First-principles data

DFT-PBE gives TiWO5 (Amm2) (+4.5% shear strain between [100] and [010]) a computed band-gap energy of 0.00 eV. DFT-PBEsol predicts that the strontium ruthenium niobium oxide Sr2RuNbO6 (P4/mmm) (at 3 GPa) has an atomic volume of 12.2 A^3/atom.